According to hybrid DFT (HSE06), Bi3ScS6 (space group Pnnm) has a formation energy from the elements of -0.79 eV per atom.